At the WC level, Ca$_2$Zn$_2$S$_3$O (Pmm2) (remark: doubtful: the cell and its end members may not have kept one structure) shows an energy of mixing from CaZnO2 and CaZnS2 in the Pmmn structure of 113.1 meV/atom.